Within GGA-PBEsol, the (100) surface of MoMn (Fd-3m) is found to have an E_surf of 3.1 J/m^2.
The (001) surface of Mn2MoF7 (P21) was studied in r2SCAN+U, where its E_surf equals 0.4 J/m^2.
Within r²SCAN, the (112) face of barium manganese nitride BaMn4N3 (P4/mmm) (remark: perhaps lowered by a distortion) is found to have an E_surf of 0.5 J/m^2.
The (211) surface of Pb2Ni3O9 (I23) was studied in r²SCAN, where its E_surf equals 0.8 J/m^2.
The (11-20) face of titanium silicide Ti5Si (R32) was studied in r²SCAN, where its E_surf equals 2.1 J/m^2.
Within r²SCAN, the (10-1) face of Zr2Co2YLi3N6 (Cm) (remark: may be polar) is found to have an E_surf of 0.9 J/m^2.
Within r²SCAN, the (21-30) surface of CoAuO2 (P63/mmc) (no spin) is found to have an E_surf of 1.6 J/m^2.
Within r²SCAN, the (110) face of potassium sodium technetium oxide KNaTc2O6 (Fm-3m) is found to have an E_surf of 0.9 J/m^2.
Within r²SCAN, the (2-1-13) face of manganese iron oxide MnFeO3 (R3) is found to have an E_surf of 1.3 J/m^2.
The (221) surface of L12 FeNi3 (Pm-3m) was studied in r²SCAN, where its E_surf equals 2.5 J/m^2.
The (110) face of FeCo2Zn intermetallic (Fm-3m) was studied in r²SCAN, where its E_surf equals 2.1 J/m^2.
Within r²SCAN, the (11-20) face of NaClF2 (R-3m) is found to have an E_surf of 0.2 J/m^2.